With DD-PBE0 on HSE06 geometries, we obtain for the complex formed by Zr at the Hf position and Si at the Hf position in monoclinic hafnia (charge +1, spin 1/2, about C1 symmetry, nucleus: O with 1 Si at 1.78 Å, 1 Hf at 2.39 Å and 1 Zr at 2.52 Å, 2.18 Å from the atom with the most spin) an isotropic ¹⁷O hyperfine coupling a of -58.1 MHz, an axial ¹⁷O hyperfine coupling b (A∥ = a + 2b) of -72.9 MHz, a quadrupole coupling eQVzz/h of ¹⁷O of 7.35 MHz and a net spin on the atom (in its Voronoi cell) of 0.450 electrons.
With r2SCAN on HSE06 geometries, we obtain for the complex formed by Si at the Zr position and Ge at the Zr position in monoclinic zirconium dioxide (P2<sub>1</sub>/c) (charge -1, spin 1/2, about C1 symmetry, nucleus: O with 1 Ge at 1.85 Å and 2 Zr at 2.07 to 2.17 Å, 1.85 Å from the atom with the most spin) (remark: this charge is never the stable one; in a test radical the isotropic part was over 25% off the all-electron value) an isotropic ¹⁷O hyperfine coupling a of -53.6 MHz and an axial ¹⁷O hyperfine coupling b (A∥ = a + 2b) of -14.6 MHz.